First-principles data

When a free-standing 2D crystal of LaH2Cl in R-3m, No. 166 (layer count 3) is calculated with r2SCAN+D4, the electron band mass is 1.72 m₀.
We ran LDA on a free-standing 2D crystal of Bi2SSe2 in R3m, No. 160 (layer count 2) and found that its electron band mass is 0.11 m₀.
We ran HISS on CsMnBiCl6 (cesium manganese bismuth chloride) in P312, No. 149 and found that its electron band mass is 1.17 m₀.
We ran HISS on Cs2Ca2H2ClF3 in Fmmm and found that its electron band mass is 0.52 m₀.
When YScIn4N6 (yttrium scandium indium nitride) in C2/m, No. 12 is calculated with mBJ, the electron band mass is 0.18 m₀.
When Sr4ZnCdGe4O2S12 in P-4, No. 81 is calculated with PBEsol, the electron band mass is 0.26 m₀.
We ran rev-vdW-DF2 on a free-standing 2D crystal of tetragonal H4NBr (layer count 2) and found that its electron band mass is 0.44 m₀.
When a sheet of H2P2ZrO6 in P-3 (2 layers) is calculated with rVV10, the electron band mass is 0.97 m₀.